GGA-PBEsol gives a trigonal HfPd3Al2(10-10) slab in P-3m1 (t_film = 7.7 Å) a D(E) averaged from about 0.2 eV below to about 0.2 eV above EF of 0.558 states/eV per atom.
rVV10 gives Sn2PtSe6 in C2/m a D(E) averaged from about 0.2 eV below to about 0.2 eV above EF of 0.062 states/eV per atom.
vdW-DF-cx predicts that a hexagonal Au7Cu2(10-10) slab in P-62m (t_film = 6.7 Å) has a D(E) averaged from about 0.2 eV below to about 0.2 eV above EF of 0.279 states/eV per atom.
HSE12s predicts that tetragonal Y5RuIr4 in P4/mmm (remark: doubtful) has a D(E) averaged from about 0.2 eV below to about 0.2 eV above EF of 0.371 states/eV per atom.
GGA-PBEsol predicts that the (101) surface of Hf2Ge in I4/mcm (10.2 Å film) has a D(E) averaged from about 0.2 eV below to about 0.2 eV above EF of 0.656 states/eV per atom.
HSE gives HfPtNiZn in I-4m2 a D(E) averaged from about 0.2 eV below to about 0.2 eV above EF of 0.210 states/eV per atom and an avg. Fermi velocity vF of 2.637 10⁵ m/s.
r²SCAN gives a cubic MgTiZn2(110) slab in Fm-3m (t_film = 11.1 Å) a D(E) averaged from about 0.2 eV below to about 0.2 eV above EF of 0.609 states/eV per atom.
HISS gives tetragonal Ag5Al4 in I4/mmm a D(E) averaged from about 0.2 eV below to about 0.2 eV above EF of 0.266 states/eV per atom.
SG4 predicts that LaNi2Al5 in Immm has a D(E) averaged from about 0.2 eV below to about 0.2 eV above EF of 0.343 states/eV per atom.
HISS predicts that a rhombohedral Ca3La2(11-20) slab in R-3m (t_film = 7.5 Å) has a D(E) averaged from about 0.2 eV below to about 0.2 eV above EF of 1.007 states/eV per atom.
GGA-PBEsol gives Ca2Ag in I4/mmm a D(E) averaged from about 0.2 eV below to about 0.2 eV above EF of 0.891 states/eV per atom, an avg. Fermi velocity vF of 4.294 10⁵ m/s, a G_VRH of 14.84 GPa, a Young's modulus E in the Hill approximation of 38.00 GPa, a C11 of 53.14 GPa and a C12 of 16.78 GPa.
HSE gives the (10-10) facet of hexagonal Hf2Si (dihafnium silicide) in P-62m (t_film = 6.3 Å) a D(E) averaged from about 0.2 eV below to about 0.2 eV above EF of 0.904 states/eV per atom.
vdW-DF-cx predicts that a monoclinic Pt8PdCu2(001) slab in C2/m (t_film = 11.8 Å) has a D(E) averaged from about 0.2 eV below to about 0.2 eV above EF of 1.339 states/eV per atom.
r²SCAN predicts that a trigonal TiNiAl2(11-20) slab in P3m1 (t_film = 5.6 Å) has a D(E) averaged from about 0.2 eV below to about 0.2 eV above EF of 0.636 states/eV per atom.
GGA-PBEsol predicts that a slab model of the (0001) surface of CoNi2 (~12 Å thick ({111} of the parent cubic lattice), outermost Ni replaced by Pt) has a D(E) averaged from about 0.2 eV below to about 0.2 eV above EF of 1.146 states/eV per atom, a spin polarization near the Fermi level of -70.10 % and a maximum spin magnetic moment on a single atom of 1.769 μB.
DFT-LDA gives the (100) surface of UAsTe in P4/nmm (8.1 Å film) a D(E) averaged from about 0.2 eV below to about 0.2 eV above EF of 2.798 states/eV per atom, a spin polarization near the Fermi level of 97.63 % and a maximum spin magnetic moment on a single atom of 1.861 μB.